Calculated properties

Q: What does binary-encounter-Bethe (BEB) theory on G0W0 levels//ωB97X-D3(BJ) give for gaseous AlCl3(C2H4) (name: trichloro(ethylene)aluminium) (remark: not checked against measurements)?
A: The electron collisional ionisation rate coefficient in a Maxwellian plasma with kT_e = 2 eV is 3e-16 m³/s, the electron collisional ionisation rate coefficient in a Maxwellian plasma with kT_e = 3 eV is 3e-15 m³/s, the electron collisional ionisation rate coefficient in a Maxwellian plasma with kT_e = 5 eV is 2.3e-14 m³/s and the electron collisional ionisation rate coefficient in a Maxwellian plasma with kT_e = 10 eV is 1.3e-13 m³/s.

Q: What does binary-encounter-Bethe (BEB) theory on G0W0 levels//ωB97X-D3(BJ) give for gaseous Zr(SMe)4 (name: tetrakis(methanethiolato)zirconium) (remark: not checked against measurements)?
A: The electron collisional ionisation rate coefficient in a Maxwellian plasma with kT_e = 2 eV is 1.6e-15 m³/s, the electron collisional ionisation rate coefficient in a Maxwellian plasma with kT_e = 3 eV is 1.1e-14 m³/s, the electron collisional ionisation rate coefficient in a Maxwellian plasma with kT_e = 5 eV is 6.2e-14 m³/s and the electron collisional ionisation rate coefficient in a Maxwellian plasma with kT_e = 10 eV is 2.8e-13 m³/s.

Q: What does binary-encounter-Bethe (BEB) theory on G0W0 levels//ωB97X-D3(BJ) give for gaseous WOI2 (name: diiodooxotungsten) (remark: not checked against measurements)?
A: The electron collisional ionisation rate coefficient in a Maxwellian plasma with kT_e = 2 eV is 8e-16 m³/s, the electron collisional ionisation rate coefficient in a Maxwellian plasma with kT_e = 3 eV is 5.8e-15 m³/s, the electron collisional ionisation rate coefficient in a Maxwellian plasma with kT_e = 5 eV is 3.3e-14 m³/s and the electron collisional ionisation rate coefficient in a Maxwellian plasma with kT_e = 10 eV is 1.5e-13 m³/s.

Q: What does binary-encounter-Bethe (BEB) theory on Hartree-Fock orbitals with an ωB97M-V threshold give for gaseous AgF2 (name: silver difluoride) (remark: not checked against measurements)?
A: The electron collisional ionisation rate coefficient in a Maxwellian plasma with kT_e = 2 eV is 2.3e-17 m³/s, the electron collisional ionisation rate coefficient in a Maxwellian plasma with kT_e = 3 eV is 3.3e-16 m³/s, the electron collisional ionisation rate coefficient in a Maxwellian plasma with kT_e = 5 eV is 3.5e-15 m³/s and the electron collisional ionisation rate coefficient in a Maxwellian plasma with kT_e = 10 eV is 2.6e-14 m³/s.

Q: What does binary-encounter-Bethe (BEB) theory on G0W0 levels//ωB97X-D3(BJ) give for gaseous c-C5HF7 (name: 1,3,3,4,4,5,5-heptafluorocyclopentene) (remark: not checked against measurements)?
A: The electron collisional ionisation rate coefficient in a Maxwellian plasma with kT_e = 2 eV is 5.9e-17 m³/s, the electron collisional ionisation rate coefficient in a Maxwellian plasma with kT_e = 3 eV is 8e-16 m³/s, the electron collisional ionisation rate coefficient in a Maxwellian plasma with kT_e = 5 eV is 8.4e-15 m³/s and the electron collisional ionisation rate coefficient in a Maxwellian plasma with kT_e = 10 eV is 6.5e-14 m³/s.

Q: What does binary-encounter-Bethe (BEB) theory on G0W0 levels//ωB97X-D3(BJ) give for gaseous BFI2 (name: fluorodiiodoborane) (remark: not checked against measurements)?
A: The electron collisional ionisation rate coefficient in a Maxwellian plasma with kT_e = 2 eV is 5.3e-16 m³/s, the electron collisional ionisation rate coefficient in a Maxwellian plasma with kT_e = 3 eV is 4.1e-15 m³/s, the electron collisional ionisation rate coefficient in a Maxwellian plasma with kT_e = 5 eV is 2.4e-14 m³/s and the electron collisional ionisation rate coefficient in a Maxwellian plasma with kT_e = 10 eV is 1.1e-13 m³/s.

Task: estimate the binary-encounter-Bethe (BEB) theory on G0W0 levels//ωB97X-D3(BJ) result for gaseous AuCl(CNMe) (name: chloro(methyl isocyanide)gold) (remark: not checked against measurements).
Answer: electron collisional ionisation rate coefficient in a Maxwellian plasma with kT_e = 2 eV 5.8e-16 m³/s, electron collisional ionisation rate coefficient in a Maxwellian plasma with kT_e = 3 eV 4.4e-15 m³/s, electron collisional ionisation rate coefficient in a Maxwellian plasma with kT_e = 5 eV 2.6e-14 m³/s and electron collisional ionisation rate coefficient in a Maxwellian plasma with kT_e = 10 eV 1.3e-13 m³/s

Task: estimate the binary-encounter-Bethe (BEB) theory on G0W0 levels//ωB97X-D3(BJ) result for gaseous Mo(MeCp)(CO)2(NO) (name: dicarbonyl(methylcyclopentadienyl)(nitrosyl)molybdenum) (remark: not checked against measurements).
Answer: electron collisional ionisation rate coefficient in a Maxwellian plasma with kT_e = 2 eV 1.3e-15 m³/s, electron collisional ionisation rate coefficient in a Maxwellian plasma with kT_e = 3 eV 8.1e-15 m³/s, electron collisional ionisation rate coefficient in a Maxwellian plasma with kT_e = 5 eV 4.4e-14 m³/s and electron collisional ionisation rate coefficient in a Maxwellian plasma with kT_e = 10 eV 2.1e-13 m³/s

Task: estimate the binary-encounter-Bethe (BEB) theory on G0W0 levels//ωB97X-D3(BJ) result for gaseous MoF3Cl2 (name: dichlorotrifluoromolybdenum) (remark: not checked against measurements).
Answer: electron collisional ionisation rate coefficient in a Maxwellian plasma with kT_e = 2 eV 1.5e-16 m³/s, electron collisional ionisation rate coefficient in a Maxwellian plasma with kT_e = 3 eV 1.6e-15 m³/s, electron collisional ionisation rate coefficient in a Maxwellian plasma with kT_e = 5 eV 1.3e-14 m³/s and electron collisional ionisation rate coefficient in a Maxwellian plasma with kT_e = 10 eV 8e-14 m³/s

Q: What does binary-encounter-Bethe (BEB) theory on G0W0 levels//ωB97X-D3(BJ) give for gaseous SiH3CH2SiH2Me (name: 1,3-disilabutane) (remark: not checked against measurements)?
A: The electron collisional ionisation rate coefficient in a Maxwellian plasma with kT_e = 2 eV is 2.7e-16 m³/s, the electron collisional ionisation rate coefficient in a Maxwellian plasma with kT_e = 3 eV is 2.7e-15 m³/s, the electron collisional ionisation rate coefficient in a Maxwellian plasma with kT_e = 5 eV is 2e-14 m³/s and the electron collisional ionisation rate coefficient in a Maxwellian plasma with kT_e = 10 eV is 1.1e-13 m³/s.

Q: What does binary-encounter-Bethe (BEB) theory on G0W0 levels//ωB97X-D3(BJ) give for gaseous ZrCl3(NMe2) (name: trichloro(dimethylamido)zirconium) (remark: not checked against measurements)?
A: The electron collisional ionisation rate coefficient in a Maxwellian plasma with kT_e = 2 eV is 4.6e-16 m³/s, the electron collisional ionisation rate coefficient in a Maxwellian plasma with kT_e = 3 eV is 4.3e-15 m³/s, the electron collisional ionisation rate coefficient in a Maxwellian plasma with kT_e = 5 eV is 3e-14 m³/s and the electron collisional ionisation rate coefficient in a Maxwellian plasma with kT_e = 10 eV is 1.6e-13 m³/s.

Task: estimate the binary-encounter-Bethe (BEB) theory on G0W0 levels//ωB97X-D3(BJ) result for gaseous GeMe3(NC4H8) (name: trimethyl(pyrrolidino)germane) (remark: not checked against measurements).
Answer: electron collisional ionisation rate coefficient in a Maxwellian plasma with kT_e = 2 eV 7.6e-16 m³/s, electron collisional ionisation rate coefficient in a Maxwellian plasma with kT_e = 3 eV 5.8e-15 m³/s, electron collisional ionisation rate coefficient in a Maxwellian plasma with kT_e = 5 eV 3.7e-14 m³/s and electron collisional ionisation rate coefficient in a Maxwellian plasma with kT_e = 10 eV 1.9e-13 m³/s

Task: estimate the binary-encounter-Bethe (BEB) theory on G0W0 levels//ωB97X-D3(BJ) result for gaseous PBr (name: phosphorus monobromide) (remark: not checked against measurements).
Answer: electron collisional ionisation rate coefficient in a Maxwellian plasma with kT_e = 2 eV 3.6e-16 m³/s, electron collisional ionisation rate coefficient in a Maxwellian plasma with kT_e = 3 eV 2.7e-15 m³/s, electron collisional ionisation rate coefficient in a Maxwellian plasma with kT_e = 5 eV 1.5e-14 m³/s and electron collisional ionisation rate coefficient in a Maxwellian plasma with kT_e = 10 eV 7e-14 m³/s

Q: What does binary-encounter-Bethe (BEB) theory on G0W0 levels//ωB97X-D3(BJ) give for gaseous IrH2 (name: iridium dihydride) (remark: not checked against measurements)?
A: The electron collisional ionisation rate coefficient in a Maxwellian plasma with kT_e = 2 eV is 6.1e-16 m³/s, the electron collisional ionisation rate coefficient in a Maxwellian plasma with kT_e = 3 eV is 3.8e-15 m³/s, the electron collisional ionisation rate coefficient in a Maxwellian plasma with kT_e = 5 eV is 1.9e-14 m³/s and the electron collisional ionisation rate coefficient in a Maxwellian plasma with kT_e = 10 eV is 8e-14 m³/s.

Task: estimate the binary-encounter-Bethe (BEB) theory on Hartree-Fock orbitals with an ωB97M-V threshold result for gaseous OsCl4 (name: osmium tetrachloride) (remark: not checked against measurements; a ground state's spin is unsure).
Answer: electron collisional ionisation rate coefficient in a Maxwellian plasma with kT_e = 2 eV 2.4e-16 m³/s, electron collisional ionisation rate coefficient in a Maxwellian plasma with kT_e = 3 eV 2.4e-15 m³/s and electron collisional ionisation rate coefficient in a Maxwellian plasma with kT_e = 5 eV 1.8e-14 m³/s

Task: estimate the binary-encounter-Bethe (BEB) theory on G0W0 levels//ωB97X-D3(BJ) result for gaseous Mo(CNMe) (name: (methyl isocyanide)molybdenum) (remark: not checked against measurements; a ground state's spin is unsure).
Answer: electron collisional ionisation rate coefficient in a Maxwellian plasma with kT_e = 2 eV 2e-15 m³/s, electron collisional ionisation rate coefficient in a Maxwellian plasma with kT_e = 3 eV 9.5e-15 m³/s, electron collisional ionisation rate coefficient in a Maxwellian plasma with kT_e = 5 eV 3.9e-14 m³/s and electron collisional ionisation rate coefficient in a Maxwellian plasma with kT_e = 10 eV 1.4e-13 m³/s

Task: estimate the binary-encounter-Bethe (BEB) theory on Hartree-Fock orbitals with an ωB97M-V threshold result for gaseous CoS2 (name: cobalt disulfide) (remark: not checked against measurements; a ground state's spin is unsure).
Answer: electron collisional ionisation rate coefficient in a Maxwellian plasma with kT_e = 2 eV 4.2e-16 m³/s

Q: What does binary-encounter-Bethe (BEB) theory on G0W0 levels//ωB97X-D3(BJ) give for gaseous GeH2Cl (name: chlorogermyl radical) (remark: not checked against measurements)?
A: The electron collisional ionisation rate coefficient in a Maxwellian plasma with kT_e = 2 eV is 2.7e-16 m³/s, the electron collisional ionisation rate coefficient in a Maxwellian plasma with kT_e = 3 eV is 2.1e-15 m³/s, the electron collisional ionisation rate coefficient in a Maxwellian plasma with kT_e = 5 eV is 1.3e-14 m³/s and the electron collisional ionisation rate coefficient in a Maxwellian plasma with kT_e = 10 eV is 6.4e-14 m³/s.

Task: estimate the binary-encounter-Bethe (BEB) theory on G0W0 levels//ωB97X-D3(BJ) result for gaseous Mo(EtCp)(CO)2 (name: dicarbonyl(ethylcyclopentadienyl)molybdenum) (remark: not checked against measurements).
Answer: electron collisional ionisation rate coefficient in a Maxwellian plasma with kT_e = 2 eV 1.9e-15 m³/s, electron collisional ionisation rate coefficient in a Maxwellian plasma with kT_e = 3 eV 1e-14 m³/s, electron collisional ionisation rate coefficient in a Maxwellian plasma with kT_e = 5 eV 5.2e-14 m³/s and electron collisional ionisation rate coefficient in a Maxwellian plasma with kT_e = 10 eV 2.3e-13 m³/s

Q: What does binary-encounter-Bethe (BEB) theory on G0W0 levels//ωB97X-D3(BJ) give for gaseous SiMe2(OEt)2 (name: diethoxydimethylsilane) (remark: not checked against measurements)?
A: The electron collisional ionisation rate coefficient in a Maxwellian plasma with kT_e = 2 eV is 3.7e-16 m³/s, the electron collisional ionisation rate coefficient in a Maxwellian plasma with kT_e = 3 eV is 3.6e-15 m³/s, the electron collisional ionisation rate coefficient in a Maxwellian plasma with kT_e = 5 eV is 2.7e-14 m³/s and the electron collisional ionisation rate coefficient in a Maxwellian plasma with kT_e = 10 eV is 1.6e-13 m³/s.

Q: What does binary-encounter-Bethe (BEB) theory on G0W0 levels//ωB97X-D3(BJ) give for gaseous RhOI2 (name: diiodooxorhodium) (remark: not checked against measurements)?
A: The electron collisional ionisation rate coefficient in a Maxwellian plasma with kT_e = 2 eV is 7.4e-16 m³/s, the electron collisional ionisation rate coefficient in a Maxwellian plasma with kT_e = 3 eV is 5.5e-15 m³/s, the electron collisional ionisation rate coefficient in a Maxwellian plasma with kT_e = 5 eV is 3.1e-14 m³/s and the electron collisional ionisation rate coefficient in a Maxwellian plasma with kT_e = 10 eV is 1.4e-13 m³/s.

Q: What does binary-encounter-Bethe (BEB) theory on G0W0 levels//ωB97X-D3(BJ) give for gaseous LaEt2(OH) (name: diethyl(hydroxo)lanthanum) (remark: not checked against measurements)?
A: The electron collisional ionisation rate coefficient in a Maxwellian plasma with kT_e = 2 eV is 1.4e-15 m³/s, the electron collisional ionisation rate coefficient in a Maxwellian plasma with kT_e = 3 eV is 8e-15 m³/s, the electron collisional ionisation rate coefficient in a Maxwellian plasma with kT_e = 5 eV is 4e-14 m³/s and the electron collisional ionisation rate coefficient in a Maxwellian plasma with kT_e = 10 eV is 1.7e-13 m³/s.

Q: What does binary-encounter-Bethe (BEB) theory on G0W0 levels//ωB97X-D3(BJ) give for gaseous SeCl(NEtMe) (name: chloro(ethylmethylamido)selenium) (remark: not checked against measurements)?
A: The electron collisional ionisation rate coefficient in a Maxwellian plasma with kT_e = 2 eV is 6.4e-16 m³/s, the electron collisional ionisation rate coefficient in a Maxwellian plasma with kT_e = 3 eV is 4.7e-15 m³/s, the electron collisional ionisation rate coefficient in a Maxwellian plasma with kT_e = 5 eV is 2.9e-14 m³/s and the electron collisional ionisation rate coefficient in a Maxwellian plasma with kT_e = 10 eV is 1.4e-13 m³/s.

Task: estimate the binary-encounter-Bethe (BEB) theory on G0W0 levels//ωB97X-D3(BJ) result for gaseous SnMe(OH)2 (name: dihydroxo(methyl)tin) (remark: not checked against measurements).
Answer: electron collisional ionisation rate coefficient in a Maxwellian plasma with kT_e = 2 eV 3.3e-16 m³/s, electron collisional ionisation rate coefficient in a Maxwellian plasma with kT_e = 3 eV 2.5e-15 m³/s, electron collisional ionisation rate coefficient in a Maxwellian plasma with kT_e = 5 eV 1.6e-14 m³/s and electron collisional ionisation rate coefficient in a Maxwellian plasma with kT_e = 10 eV 7.9e-14 m³/s

Task: estimate the binary-encounter-Bethe (BEB) theory on Hartree-Fock orbitals with an ωB97M-V threshold result for gaseous NiCl(OH) (name: chloro(hydroxo)nickel) (remark: not checked against measurements).
Answer: electron collisional ionisation rate coefficient in a Maxwellian plasma with kT_e = 2 eV 1e-16 m³/s, electron collisional ionisation rate coefficient in a Maxwellian plasma with kT_e = 3 eV 1.1e-15 m³/s and electron collisional ionisation rate coefficient in a Maxwellian plasma with kT_e = 5 eV 8.1e-15 m³/s

Q: What does binary-encounter-Bethe (BEB) theory on G0W0 levels//ωB97X-D3(BJ) give for gaseous ZnEt(OtBu) (name: (tert-butoxo)(ethyl)zinc) (remark: not checked against measurements)?
A: The electron collisional ionisation rate coefficient in a Maxwellian plasma with kT_e = 2 eV is 4.6e-16 m³/s, the electron collisional ionisation rate coefficient in a Maxwellian plasma with kT_e = 3 eV is 3.9e-15 m³/s, the electron collisional ionisation rate coefficient in a Maxwellian plasma with kT_e = 5 eV is 2.7e-14 m³/s and the electron collisional ionisation rate coefficient in a Maxwellian plasma with kT_e = 10 eV is 1.4e-13 m³/s.

Task: estimate the binary-encounter-Bethe (BEB) theory on G0W0 levels//ωB97X-D3(BJ) result for gaseous GeCl3(NHtBu) (name: (tert-butylamino)trichlorogermane) (remark: not checked against measurements).
Answer: electron collisional ionisation rate coefficient in a Maxwellian plasma with kT_e = 2 eV 4.4e-16 m³/s, electron collisional ionisation rate coefficient in a Maxwellian plasma with kT_e = 3 eV 4.3e-15 m³/s, electron collisional ionisation rate coefficient in a Maxwellian plasma with kT_e = 5 eV 3.2e-14 m³/s and electron collisional ionisation rate coefficient in a Maxwellian plasma with kT_e = 10 eV 1.8e-13 m³/s

Task: estimate the binary-encounter-Bethe (BEB) theory on Hartree-Fock orbitals with an ωB97M-V threshold result for gaseous Hf(OMe)4(SMe2) (name: (dimethyl sulfide)tetramethoxohafnium) (remark: not checked against measurements).
Answer: electron collisional ionisation rate coefficient in a Maxwellian plasma with kT_e = 2 eV 5.7e-16 m³/s, electron collisional ionisation rate coefficient in a Maxwellian plasma with kT_e = 3 eV 4.8e-15 m³/s, electron collisional ionisation rate coefficient in a Maxwellian plasma with kT_e = 5 eV 3.4e-14 m³/s and electron collisional ionisation rate coefficient in a Maxwellian plasma with kT_e = 10 eV 1.9e-13 m³/s

Task: estimate the binary-encounter-Bethe (BEB) theory on G0W0 levels//ωB97X-D3(BJ) result for gaseous MoO2F2 (name: difluorodioxomolybdenum) (remark: not checked against measurements).
Answer: electron collisional ionisation rate coefficient in a Maxwellian plasma with kT_e = 2 eV 4.3e-17 m³/s, electron collisional ionisation rate coefficient in a Maxwellian plasma with kT_e = 3 eV 6.1e-16 m³/s, electron collisional ionisation rate coefficient in a Maxwellian plasma with kT_e = 5 eV 6e-15 m³/s and electron collisional ionisation rate coefficient in a Maxwellian plasma with kT_e = 10 eV 4.3e-14 m³/s

Q: What does binary-encounter-Bethe (BEB) theory on G0W0 levels//ωB97X-D3(BJ) give for gaseous SiMe2(OH) (name: hydroxodimethylsilicon) (remark: not checked against measurements)?
A: The electron collisional ionisation rate coefficient in a Maxwellian plasma with kT_e = 2 eV is 4.6e-16 m³/s, the electron collisional ionisation rate coefficient in a Maxwellian plasma with kT_e = 3 eV is 2.9e-15 m³/s, the electron collisional ionisation rate coefficient in a Maxwellian plasma with kT_e = 5 eV is 1.7e-14 m³/s and the electron collisional ionisation rate coefficient in a Maxwellian plasma with kT_e = 10 eV is 8.4e-14 m³/s.

Task: estimate the binary-encounter-Bethe (BEB) theory on Hartree-Fock orbitals with an ωB97M-V threshold result for gaseous Si(OMe)3(acac) (name: (acetylacetonato)trimethoxysilane) (remark: not checked against measurements).
Answer: electron collisional ionisation rate coefficient in a Maxwellian plasma with kT_e = 2 eV 4.2e-16 m³/s, electron collisional ionisation rate coefficient in a Maxwellian plasma with kT_e = 3 eV 3.7e-15 m³/s, electron collisional ionisation rate coefficient in a Maxwellian plasma with kT_e = 5 eV 2.8e-14 m³/s and electron collisional ionisation rate coefficient in a Maxwellian plasma with kT_e = 10 eV 1.6e-13 m³/s

Task: estimate the binary-encounter-Bethe (BEB) theory on G0W0 levels//ωB97X-D3(BJ) result for gaseous SnH(NMe2) (name: (dimethylamido)hydridotin) (remark: not checked against measurements).
Answer: electron collisional ionisation rate coefficient in a Maxwellian plasma with kT_e = 2 eV 8.1e-16 m³/s, electron collisional ionisation rate coefficient in a Maxwellian plasma with kT_e = 3 eV 5e-15 m³/s, electron collisional ionisation rate coefficient in a Maxwellian plasma with kT_e = 5 eV 2.6e-14 m³/s and electron collisional ionisation rate coefficient in a Maxwellian plasma with kT_e = 10 eV 1.1e-13 m³/s